First-principles data

Formula; Symmetry; System; Method; Result
Pd4Au3Al; I4/mmm; (100) surface, 10.2 Å film; r2SCAN+D3(BJ); density of states within about 0.2 eV of the Fermi energy 0.290 states/eV per atom
TiRuRhIn; F-43m; (110) surface, 4.4 Å film; GGA-PBEsol; density of states within about 0.2 eV of the Fermi energy 0.775 states/eV per atom
rhombohedral Nb₃N₂; R-3c, #167; -; GGA-PBEsol; "density of states within about 0.2 eV of the Fermi energy 0.510 states/eV per atom; Voigt–Reuss–Hill shear modulus 137.9 GPa; E_Hill 357.7 GPa; c11 476.8 GPa; c12 182.4 GPa; c13 220.5 GPa"
beta-WSi₂; -; Y_W, 1-in-9 replacement; GGA-PBEsol; energy of substitution 1.00 eV
rhombohedral Zr₂WTi₂C₅; R-3m, #166; B_C (next to 6 Ti), 1-in-20 replacement; HSE; energy of substitution 1.06 eV
orthorhombic AgCu₄Al₃; Pmma, #51; neutral Al_Ag, 32-atom supercell, elemental reference states; MACE-MPA-0 (machine-learned potential); energy of formation -0.32 eV
rhombohedral V₃Mo₃Si₂ (10-10); R32, #155; thickness t = 7.8 Å; r²SCAN; E_vac − E_F 4.13 eV
tetragonal MgYSc₂O; P4/mmm, #123; neutral Scᵢ, 30-atom host supercell; vdW-DF2; density of states within about 0.4 eV of the Fermi energy 0.851 states/eV per atom